Within MACE-MPA-0 (machine-learned potential), the Sr-Ir-In compound SrIr2In9 (space group P6/mmm, #191) (biaxial ε_∥ = -1.2%, (11-20) plane) is found to have an energy relative to the unstrained cell of 1.203 meV/atom and a mean in-plane stress, positive in tension of -0.660 GPa. Within DFT-PBEsol, the U-Sn compound USn (space group R-3m, #166) (+2.4% uniaxial deformation along [0001]) (remark: doubtful) is found to have an energy relative to the unstrained cell of 7.366 meV/atom.